Calculated properties

compound; symmetry; system; functional; remark; result
LaMnCoSi₂; P4/nmm, tetragonal; -; r2SCAN; -; r2SCAN saturation magnetization μ_0M_s 0.00 T
Ti₅Ta₅N₈; P6₃/mmc, hexagonal; -; r2SCAN; -; volume per atom 11 Å³ per atom
YZrIrO₆; P2₁/c, monoclinic; -; r2SCAN; -; "mass density 7.27 g/cc; E_compound − E_competing phases 26 meV atom⁻¹; crystal binding energy relative to isolated atoms 6.41 eV per atom"
Hf₃P₄; Cmmm, orthorhombic; -; r2SCAN+rVV10; -; magnetization M 0.0 Bohr magnetons per atom
BaPbSn; P21/m; -; r2SCAN with spin-orbit coupling; -; signed inversion gap at the r2SCAN level (positive if normal, negative if inverted) -2.01 eV
GeTeS; P2₁/c, monoclinic; -; r2SCAN+rVV10; -; formation enthalpy -0.2 eV per atom
Cs₂PbFeI₅F; Cm, monoclinic; -; r2SCAN+U; -; calculated Eg 2.3 eV
hexagonal FeInO₃; P6₃/mmc, hexagonal; -; r2SCAN+U; -; "μ₀M (noncollinearity allowed) 0.00 T; net magnetic moment per magnetic atom with unconstrained spin directions 0.00 Bohr magnetons"
ZnCrF₄; P3, trigonal; -; the learned potential PET-OMATPES, at its own relaxed structure and not DFT's; -; "MLIP-relaxed volume 11.96 Å³ per atom; formation energy from a machine learning potential at its own optimized geometries -2.693 eV per atom; ΔE_MLIP vs. competing phases (all phases MLIP-relaxed) 43 meV atom⁻¹"
Zr₂AsF₂; P3̄m1, trigonal; -; r2SCAN+rVV10; -; formation enthalpy -2.3 eV per atom
RbTiCdAs₂; Pbcm, orthorhombic; -; r2SCAN; the magnetic order is undecided; magnetization M 0.1 Bohr magnetons per atom
Co₆B; Pmmn, orthorhombic; -; r2SCAN; -; calculated Eg 0.0 eV
Ni₁₃Pt₂; P1̄, triclinic; -; r2SCAN; -; bulk modulus K 203 GPa
Co₃Pd₉Te₈; C2, monoclinic; -; r2SCAN; -; volume per atom 21 Å³ per atom
TeSe₂; P3̄m1, trigonal; start: HSE06; G₀W₀@HSE06 with spin-orbit coupling; -; "energy margin of the topological classification (G0W0) 0.18 eV; E_inv (G0W0, negative for inverted bands) 0.18 eV"
W₆Co₆Si; R3̄m, rhombohedral; -; r2SCAN; -; volume per atom 13 Å³ per atom
Na₂CrCl₄; P2₁/c, monoclinic; -; r2SCAN+U; -; "shear modulus G 13 GPa; E 33 GPa"
ScAu₂In; Fm3̄m, cubic; -; r2SCAN; -; formation enthalpy -0.7 eV per atom
LiFe₃Pd₄Al₈; R3̄m, rhombohedral; double counting: fixed, bands: pbesol, kelvin: 600; PBEsol+DMFT at 600 K with a fixed double counting; -; magnetic-ion PDOS normalized to the total DOS at the poorer DMFT gap edge (0 when the gap is absent or determined by a wide band) 0.00 %
Ti₃Mn₂N; R32, rhombohedral; -; r2SCAN; -; "shear modulus G 97 GPa; E 235 GPa"
CrAgIn₈; R3̄m, rhombohedral; -; r2SCAN; the magnetic order is undecided; "largest atom-resolved magnetic moment 3.40 Bohr magnetons; net magnetization 0.00 T; abs(P(EF)) 0.00 %"
W4Si3; I-43d; -; r2SCAN; -; magnetization M 0.0 Bohr magnetons per atom
Re2TcO6; P-31m; -; r2SCAN; -; "mass density 9.90 g/cc; crystal binding energy relative to isolated atoms 5.89 eV per atom"
NbV₃Cr₄Al₄(011̄3) surface; P3̄m1, trigonal; -; PBEsol; -; E_surf 2.5 J/m2